compound & space group & case & functional & remark & result \\
\hline
AlInGa₆As₂Sb₆ & #8 & - & SOGGA & doubtful: it includes the strain energy of another functional's geometry & formation enthalpy -0.07 eV atom⁻¹ \\
Fe$_{5}$Co$_{7}$ & P3m1, #156 & - & SevenNet-l3i5 (machine-learned potential) & - & bulk modulus B 226 GPa \\
Ti$_{4}$CoSn & P4/mcc, #124 & In replacing Sn, sublattice concentration 1/4 & SevenNet-l3i5 (machine-learned potential) & - & ΔE$_{sub}$ 0.10 eV \\
Ta2V2GeSi & P4mm & Sb substituting for Ge, 1 in 4 & SOGGA & doubtful: it includes the strain energy of another functional's geometry & ΔE$_{sub}$ 1.76 eV \\